Computed values

At the r2SCAN level, Cd2Te3O8 in C2/c, #15 shows a magnetic moment per atom of 0.00 μB/atom.